formula; symmetry; system; functional; remark; isotropic ²⁷Al HFCC [MHz]; b(²⁷Al) = (A_∥ − A_iso)/2 [MHz]
wurtzite AlN; P63mc; Ge on N's site, charge +1, spin 1, about Cs symmetry, nucleus: Al with 4 N at 1.86 to 2.28 Å and 1 Ge at 2.42 Å, 2.42 Å from the atom with the most spin; PBEsol on HSE06 geometries; the isotropic part lacks core polarization; 0.50; 5.99
alpha-alumina; R-3c; Vac(Al)–C(Al) complex, charge -1, spin 1/2, about C1 symmetry, nucleus: Al with 6 O at 1.83 to 1.98 Å, 1.93 Å from the atom with the most spin; DD-PBE0 on HSE06 geometries; the isotropic part lacks core polarization; -18.0; 1.47